Simulation summary

Task: estimate the r2SCAN+rVV10 result for Tb2NdNa3Se6 (C2/m).
Answer: distance to the next valence band 0.00 eV

Q: What does DFT-r2SCAN give for ordered Cs1.5Rb0.5MgPb (Pm)?
A: The distance to the next valence band is 0.04 eV.

Q: What does DFT-r2SCAN give for mimetite (Pb5As3O12Cl)?
A: The distance to the next valence band is 0.00 eV.

Task: estimate the r2SCAN+rVV10 result for Zn2PbK2S4 (C2/m).
Answer: distance to the next valence band 0.96 eV

Task: estimate the r2SCAN+rVV10 result for CaSr2Ba3Te6 (C2/m).
Answer: distance to the next valence band 0.00 eV

Q: What does DFT-r2SCAN give for Al8SbAs7 (F-43m)?
A: The distance to the next valence band is 0.00 eV.

Q: What does DFT-r2SCAN give for ZnKSeF (P6_3mc)?
A: The distance to the next valence band is 0.00 eV.

Task: estimate the DFT-r2SCAN result for zinc fluorozirconate (R-3).
Answer: distance to the next valence band 0.00 eV

Q: What does DFT-r2SCAN give for NbLa3O4Se2F2 (Pnma)?
A: The distance to the next valence band is 0.00 eV.

Q: What does r2SCAN+rVV10 give for InRb2Cs3Cl6 (C2/m)?
A: The distance to the next valence band is 1.54 eV.

Q: What does DFT-r2SCAN give for dipotassium acetylide (I4_1/acd)?
A: The distance to the next valence band is 0.00 eV.

Task: estimate the r2SCAN+rVV10 result for P2Te2S9 (Cc).
Answer: distance to the next valence band 0.00 eV

Q: What does r2SCAN+rVV10 give for C12H12CdO6 (C2221)?
A: The distance to the next valence band is 0.00 eV.

Task: estimate the r2SCAN+rVV10 result for ScNH3Cl3 (P-1).
Answer: distance to the next valence band 0.02 eV

Task: estimate the r2SCAN+rVV10 result for trifluoroborane (P2_1/c).
Answer: distance to the next valence band 0.00 eV

Q: What does DFT-r2SCAN give for V2U5K6O23 (P2_1/c)?
A: The distance to the next valence band is 0.00 eV.

Q: What does DFT-r2SCAN give for tantalum oxide nitride (I4_1md)?
A: The distance to the next valence band is 0.00 eV.

Q: What does r2SCAN+rVV10 give for CdTlAsCl6 (P312)?
A: The distance to the next valence band is 1.15 eV.

Task: estimate the DFT-r2SCAN result for DyPrLi2O2Se2 (P4mm).
Answer: distance to the next valence band 0.00 eV

Task: estimate the DFT-r2SCAN result for ordered Mg0.5Zn0.5F2 (Pnc2).
Answer: distance to the next valence band 0.15 eV

Q: What does DFT-r2SCAN give for lead(II) orthovanadate (R-3m)?
A: The distance to the next valence band is 0.41 eV.

Task: estimate the DFT-r2SCAN result for Zr2NpNa3N6 (C2/m).
Answer: distance to the next valence band 0.43 eV

Task: estimate the r2SCAN+rVV10 result for Tm2NdTl3Se6 (C2/m).
Answer: distance to the next valence band 1.01 eV

Task: estimate the r2SCAN+rVV10 result for HfRb2Sb2O6 (C2/m).
Answer: distance to the next valence band 0.60 eV